DFT results

PET-OMAD-S (machine-learned potential) predicts that B3NP2 (P3m1) has a bulk modulus B0 of 198 GPa.
PBEsol gives B2 AgSc (No. 221) a bulk modulus B0 of 91 GPa.
PET-OMat-S (machine-learned potential) predicts that Cr₆BSnSi (No. 174) has a bulk modulus B0 of 160 GPa.
PBEsol predicts that Fe (Fm-3m) has a bulk modulus B0 of 300 GPa. Experiment gives Fe (Im-3m) a bulk modulus of 165 GPa.
PBEsol predicts that In3AlBi4 (P3m1) has a bulk modulus B0 of 37 GPa.
SevenNet-l3i5 (machine-learned potential) predicts that VGeAl (Fdd2) has a bulk modulus B0 of 144 GPa.
MACE-MPA-0 (machine-learned potential) gives FeGa (No. 221) a bulk modulus B0 of 113 GPa.
MACE-MPA-0 (machine-learned potential) gives NaLiIr₂O₄ (No. 10) a bulk modulus B0 of 111 GPa.